Formula & Case & Method & Remark & E$_{onset}$ (O K-edge, σ = 0.25 Mb) [eV] & O K-edge absorption centroid position in the 528–548 eV window [eV] & O K-edge XANES peak energy (peak 1 of 2) [eV] & O K-edge absorption peak energy (2nd of 2 peaks) [eV] \\
\hline
InGaZnO$_{4}$ in a low-density amorphous state at 5.24 g/cm³ & O atom (neighbours Ga at 1.87 Å (which has 4 O), Ga at 1.91 Å (5 O), In at 2.14 Å (4 O); 3.65 Å from the defect) at an O vacancy (charge 0; the missing O was bonded to 2 In and 2 Zn; nearest metals In at 2.1 Å, In at 2.1 Å, Zn at 2.5 Å, Zn at 2.6 Å and Ga at 3.7 Å), smeared by 1 eV, energy axis anchored to the peak position measured for ZnO & r²SCAN with half a core hole & such values missed their lab check; a learned potential made the glass; includes a lasting rearrangement of the glass & 531.95 & 539.15 & 537.3 & 539.4 \\